Calculated properties

DFT (r2SCAN) gives $\mathrm{Os_{Ga}}$ in zinc-blende GaAs (space group F$\bar{4}$3m, no. 216) (N↑ − N↓ equivalent to 0 μB at q = +1 and 1 μB at q = 0) (remark: such values missed their lab check) an emission linewidth at 0 K for electron capture by the +1 charge state of 0.11 eV and a full width at half maximum of the emission band at 0 K for hole capture at charge 0 of 0.11 eV.

DFT (r2SCAN) predicts that Ir migration by the vacancy mechanism in Au (space group Fm-3m) (on Au's site, paired with a vacancy of Au) has a Bader charge of Ir in the lowest-energy configuration of 0.01 e, an Ir magnetic moment in the lowest-energy configuration of 0 μ_B, a ground-state relaxation volume of -10.1 Å3 and a minimum Ir-Au distance in the ground state of 2.86 Å.

HSE06 + one-dimensional multiphonon theory predicts that $\mathrm{Mn_{Al}}$ in rhombohedral LaAlO$_3$ (N↑ − N↓ equivalent to 3 μB at q = +1 and 4 μB at q = 0) (remark: from an extrapolated curve; other routes probably dominate; such values missed their lab check badly, and real capture can be far faster) has a direct NMP electron capture cross section, 300 K, charge state +1 of 1.6e-20 cm², a direct NMP electron capture cross section, 150 K, charge state +1 of 3.2e-21 cm², a direct NMP electron capture cross section, 450 K, charge state +1 of 7.6e-20 cm², a C$_n$ (300 K, direct multiphonon capture, defect charge q = +1 before capture) of 2.5e-13 cm³/s and an E$_a$ of the electron capture cross section around 300 K, defect initially in charge state +1 of 0.09 eV.

DD-PBE0 on HSE06 geometries predicts that Ca on Ga's site next to Si on Ga's site in wurtzite GaN (space group P63mc) (charge +1, spin 1/2, about C1 symmetry, nucleus: Ca with 4 N at 2.20 to 2.26 Å, part of the defect, 2.26 Å from the atom with the most spin) has a C$_Q$(⁴³Ca) of -2.60 MHz and a Voronoi spin population of the atom of 0.041 electrons.

r2SCAN+rVV10 predicts that the band of the torsion of OH bonded to Si (mixed with the wag of NH2 bonded to N and Ru; one mode per cell) at the reacting site after the step O-Ru(EtCp)* + N2H4 → O-Ru(NHNH2)* + EtCpH (earlier: Ru(EtCp)(dmpd) binds at O-H and loses dmpd as Hdmpd; dmpd = 2,4-dimethylpentadienyl) on α-cristobalite SiO2(101) with 4.9 single silanols per nm² (1.6 nm² cell) (remark: such values missed their lab check in r2SCAN+rVV10; the product may have lower forms) has a harmonic vibrational wavenumber ν̃ of 960 cm^-1.

r2SCAN ΔSCF predicts that a Zn atom (with a share of the trapped electrons; neighbours O at 1.88, 1.91 and 1.94 Å; nearest metal Zn at 2.80 Å; 2.42 Å from the defect) at an O vacancy (charge 0; the missing O was bonded to 2 In and 2 Zn; nearest metals Zn at 1.8 Å, In at 2.2 Å, In at 2.2 Å, Zn at 2.4 Å and Zn at 3.1 Å) in a-InZnO (In:Zn = 1:3) (remark: not checked against measurements; a learned potential made the glass; it may ionize in a larger cell) has a Zn 2p XPS binding energy shift vs. the mean over Zn atoms in the defect-free film of 0.44 eV.

CCSD(T)//ωB97X-D3(BJ) predicts that the gas-phase dissociative electron attachment e⁻ + Al(CH2Ph)Cl2 → AlCl2 + CH2Ph⁻ (remark: not checked against measurements) has a thermochemical reaction threshold ΔE(0 K) of 2.16 eV.

hybrid DFT (HSE06) gives Si on Hf's site next to interstitial H in HfSiO4 (space group I41/amd) (charge 0, spin 1/2, about C1 symmetry, nucleus: O with 1 Si at 1.61 Å and 1 Hf at 2.15 Å, 2.54 Å from the atom with the most spin) (remark: this charge is never the stable one; the sign means little, as η is near 1) a quadrupolar coupling constant χ of oxygen-17 of -2.38 MHz and a η$_{EFG}$ of 0.98.

rev-vdW-DF2 predicts that solid Dy(hfac)3(C4H6N2)2 (C4H6N2 has SMILES Cn1ccnc1) (molecular crystal, sp. gr. C2/c, Z$_{prim}$ = 2, one ordered configuration of the disordered crystal) (remark: the volume may be wrong, to judge by measurements) has a mean r(Dy–O) of 2.352 Å, a mean r(Dy–N) of 2.455 Å, a closest intermolecular F···H contact of 2.34 Å, a closest approach of carbon atoms in different molecules of 3.37 Å, a closest intermolecular F···C contact of 3.12 Å and a closest intermolecular Dy···C contact of 4.37 Å.

HSE06 ΔSCF on r2SCAN+rVV10 geometries gives a surface Al atom (bonded to 3 N and F; 1.8 Å below the adsorbate-free surface's top heavy atom; Al-N 1.87 to 1.93 Å, Al-F 1.91 Å) beside intact adsorbed Hf(NMe2)4 on AlN(0001) with a 3:4 ratio of adsorbed F to top-layer Al (θ = 1.00 nm⁻²) (remark: its lab check passed, but had no case like this; the slab has an unscreened polarization field; partly dissociated, with a bond stretched by over 18%; the slab's own field lowers the top's lines by roughly 0.55 eV against the substrate's; its calibration, in a metal, may not carry over; a bond of the surface opens) a binding energy E$_b$ of the aluminum 2p3/2 level with respect to the vacuum level of the surface without adsorbates (calibrated to one measured line) of 80.88 eV.

DFT (r2SCAN) gives Fe migration by the vacancy mechanism in RhSi (space group Pnma) (on Rh's site, paired with a vacancy of Rh, axes b < a < c) (remark: this method missed its lab check; an upper bound) an extrinsic diffusion activation energy (fixed vacancy concentration) of 2.69 eV.

B3LYP-D4/C-PCM predicts that the third transition state in the aqueous oxidation of the Ge-Ge bond of Ge(OH)2F-GeH3 (a cluster model of germanium) by peracetic acid (3 further explicit waters, etchant at 1 mol/L, multistep oxidation; at this point: Ge-O forms, Ge-Ge breaks and O-O breaks) has a distance between the central Ge and the leaving Ge of 2.570 Å and an imaginary-mode frequency ν$_i$ (magnitude) of 549 cm^-1.

RPBE//rev-vdW-DF2 gives Si$_2$Cl$_6$ on Co/Si-terminated CoSi(100) with preadsorbed acac (2.6 nm⁻²) (1.56 nm² cell, acac: acetylacetonate) (remark: the same calculation in rev-vdW-DF2 missed its lab check on clean surfaces) an E$_{ad}$ (negative = bound) of 0.25 eV.

r2SCAN+rVV10 gives a shorted metal-insulator-metal capacitor with RhAl(110) electrodes and a wurtzite AlN(0001) dielectric (8 cation planes thick, CsCl-type RhAl strained to fit the film, abrupt single-domain model, polarized from bottom to top, with one N moved from the film's outermost layer into the electrode at the top interface, one per 83 Å², neutral cell) (remark: not checked against measurements; the electrode is strained by up to 6.4%) a N transfer energy from the film into the electrode of 4.61 eV, a ΔN$_e$ (Bader, defect to bottom electrode's own atoms) of -0.11, a defect-induced Bader electron gain of the top electrode's own atoms of -0.96, a q$_{Bader}$ of the moved N of -1.94 e and a depth of the moved N inside the electrode, from its first metal plane of 2.14 Å.

hybrid DFT (HSE06) predicts that $\mathrm{Cr_{Ti}}$ in tetragonal SrTiO$_3$ (space group I4/mcm, no. 140) (charge -1, spin 3/2, about C1 symmetry, nucleus: O with 1 Ti at 1.87 Å, 1 Cr at 1.98 Å and 3 Sr at 2.67 to 2.76 Å, 1.98 Å from the atom with the most spin, mean of 3 alike) (remark: some of the distortion may be the host's own; its structure isn't quite that of the measured centre) has an integrated p spin density inside the atomic PAW sphere of -0.003 electrons.

r2SCAN+rVV10//rev-vdW-DF2 predicts that the reaction Ru(acac)3* → Ru(CH3C(O)CC(CH3)O)(acac)2* + H* on Al-terminated RuAl(100) precovered with 11.2 H per nm² (1.61 nm² cell, acac: acetylacetonate) (remark: the same calculation in rev-vdW-DF2 missed its lab check on clean surfaces' barriers; the barrier may be far too high, as the path may not begin at the reactant's lowest pose) has an activation energy from the adsorbed reactant of 2.37 eV.

ωB97M-V/SMD//B3LYP-D4 predicts that the second reaction intermediate (IM2) in the aqueous-phase Hf–O scission of the HfO$_2$ model cluster Hf(OH)$_3$-OHf(OH)$_3$ by H$_3$PO$_4$ (2 further explicit waters, etchant at 1 mol/L, a path on which the metal first binds the new group; at this point: with the bond whole and a new group other than water on the metal) has a Hf-O Wiberg bond order (bond to the leaving group) of 0.87, a net atomic charge of the hafnium centre from intrinsic atomic orbitals of 1.70 e and a q$_{IAO}$(leaving O) of -0.84 e.

hybrid DFT (HSE06) predicts that the $\mathrm{La_{Hf}}$-$\mathrm{La_{Hf}}$ complex in baddeleyite-type HfO$_2$ (charge -1, spin 1/2, about C1 symmetry, nucleus: Hf with 7 O at 2.06 to 2.20 Å, 2.16 Å from the atom with the most spin) (remark: this charge is never the stable one; the isotropic part lacks core polarization) has a principal component of A(¹⁷⁷Hf) with the smallest absolute value of -17.7 MHz, an intermediate-magnitude principal value of the ¹⁷⁷Hf hyperfine tensor of -19.0 MHz and a ¹⁷⁷Hf principal hyperfine coupling constant (largest in magnitude) of -20.5 MHz.

rev-vdW-DF2 gives the loss of one H atom from adsorbed CNH$_2$ to the Co/Si-terminated CoSi$_2$(110) surface, leaving CNH* and H* (remark: this method missed its lab check) an activation energy from the adsorbed reactant of 1.05 eV.

PBEsol on r2SCAN geometries gives Os on Ti's site at the I2 stacking fault on (0001) in Ti (space group P63/mmc) (remark: not checked against measurements; a lower structure may be missing) a segregation energy at the site closest to the fault plane (negative = bound) of -0.048 eV and an E$_{seg}$ at the most stable site near the fault, negative for binding of -0.203 eV.

ωB97X-D3(BJ) predicts that the gas-phase oxidative addition TaHCp2 + H2O → TaH2Cp2(OH) (remark: the path may end in a higher isomer of the product) has a ΔS$_r$(T = 298 K, P = 1 bar) of -167.8 J/(mol K) and a zero-point energy correction to the reaction enthalpy of 9.2 kJ/mol.

DFT-PBEsol predicts that Hf$_{0.5}$Zr$_{0.5}$O$_2$:Y,F (P21/c monoclinic) with 12.5% cation-site Y and 6.25% anion-site F (relaxed lattice parameters and positions (zero stress), one Hf$_{14}$Zr$_{14}$Y$_4$O$_{60}$F$_4$ SQS, no configurational averaging) (remark: not checked against measurements) has an energy relative to the polar orthorhombic Pca2_1 phase of -47.4 meV per formula unit.

ωB97X-D3(BJ) gives the gas-phase protolysis Ni(CH2CHCH2)Cp + CH3CH(CH3)OH → Ni(CH3CH(CH3)O)Cp + CH3CHCH2 a d(Ni-C) for the reacting bond of reactant 1 of 1.94 Å, a Ni–C Mayer bond order in the first reactant (reacting bond) of 1.96, a Ni partial charge in the first reactant (Hirshfeld scheme) of 0.10 e, a d(H–O) of the reacting bond in the second reactant of 0.96 Å and a H–O Mayer bond order in the second reactant (reacting bond) of 0.98.

PBEsol on HSE06 geometries gives the $\mathrm{Hf_{Si}}$-$\mathrm{P_{Si}}$ complex in β-Si$_3$N$_4$ (space group P6$_3$/m, no. 176) (charge 0, spin 1/2, about C1 symmetry, nucleus: P with 4 N at 1.57 to 1.67 Å, part of the defect, 3.07 Å from the atom with the most spin) (remark: this charge is never the stable one; the isotropic part lacks core polarization; in a test radical the isotropic part was over 25% off the all-electron value) an isotropic component of the phosphorus-31 hyperfine tensor of 308 MHz and a dipolar ³¹P hyperfine coupling T (A∥ = A$_{iso}$ + 2T) of 11.6 MHz.